Computed values

When La2Ti2O7 (Cmc21) is calculated with DFT (r2SCAN), the shear modulus is 71.0 GPa, the tensile modulus is 182 GPa, the Poisson's ratio is 0.28, the calculated density is 5.78 g/cm^3, the bulk modulus under hydrostatic loading is 132 GPa and the universal elastic anisotropy (A_U) is 0.99. Experiment gives La2Ti2O7 (P21) a density of 5.6 g/cm³.
We ran DFT (r2SCAN) on ScCo2Ga3 (Cmcm) and found that its shear modulus is 53.7 GPa, its tensile modulus is 139 GPa, its Poisson's ratio is 0.30, its calculated density is 7.05 g/cm^3, its bulk modulus under hydrostatic loading is 115 GPa and its universal elastic anisotropy (A_U) is 0.61.
When La2YSb3 (No. 164) is calculated with r²SCAN+rVV10, the shear modulus is 35.1 GPa, the tensile modulus is 88.1 GPa, the Poisson's ratio is 0.25, the calculated density is 6.14 g/cm^3, the bulk modulus under hydrostatic loading is 59.7 GPa and the universal elastic anisotropy (A_U) is 1.4.
When YRu2AlC (No. 63) is calculated with DFT (r2SCAN), the shear modulus is 56.8 GPa, the tensile modulus is 153 GPa, the Poisson's ratio is 0.34, the calculated density is 7.02 g/cm^3, the bulk modulus under hydrostatic loading is 162 GPa and the universal elastic anisotropy (A_U) is 0.62.
When Sr2LaMoO6 (No. 12) is calculated with r²SCAN+U, the shear modulus is 42.2 GPa, the tensile modulus is 114 GPa, the Poisson's ratio is 0.35, the calculated density is 5.59 g/cm^3, the bulk modulus under hydrostatic loading is 128 GPa and the universal elastic anisotropy (A_U) is 2.3.
We ran DFT (r2SCAN) on Pd2AuO4 (I41/a) and found that its shear modulus is 57.6 GPa, its tensile modulus is 153 GPa, its Poisson's ratio is 0.33, its calculated density is 9.30 g/cm^3, its bulk modulus under hydrostatic loading is 150 GPa and its universal elastic anisotropy (A_U) is 0.29.
We ran DFT (r2SCAN) on L12 TiPd3 (Pm-3m) and found that its shear modulus is 93.0 GPa, its tensile modulus is 241 GPa, its Poisson's ratio is 0.30, its calculated density is 10.3 g/cm^3, its bulk modulus under hydrostatic loading is 199 GPa and its universal elastic anisotropy (A_U) is 0.41.
When Sn3(PO4)F3 (No. 146) is calculated with DFT (r2SCAN), the shear modulus is 14.3 GPa, the tensile modulus is 34.0 GPa, the Poisson's ratio is 0.19, the calculated density is 4.41 g/cm^3, the bulk modulus under hydrostatic loading is 17.2 GPa and the universal elastic anisotropy (A_U) is 1.2.